Simulation summary

An O atom (bonded to 2 Ga and 1 Zn; 3.19 Å from the defect) at interstitial H (charge -1; as a hydroxyl; nearest metals Ga at 2.5 Å, Ga at 2.6 Å, Zn at 2.6 Å, In at 2.8 Å and Ga at 2.8 Å) in amorphous In-Ga-Zn oxide (In:Ga:Zn = 1:2:1) was studied in HSE06 on r2SCAN geometries (remark: such values missed their lab check; a learned potential made the glass; it may ionize in a larger cell; metals trap two of the electrons, and in HSE06 such forms are almost never as stable as charge +1), where its ¹⁷O QCC (C_Q) equals 4.92 MHz.